Simulation summary

Crystal & Symmetry & Method & Remark & Mixing enthalpy with respect to Pm Pt$_2$S$_2$SeTe and Pm Sn$_2$S$_2$SeTe [meV/atom] \\
\hline
PtSn$_3$S$_4$Se$_2$Te$_2$ & Cm & DFT-LDA & doubtful: it includes the strain energy of another functional's geometry & -20.63 \\
PtSnS$_2$SeTe & P1 & optB88-vdW & doubtful: it includes the strain energy of another functional's geometry & -11.73 \\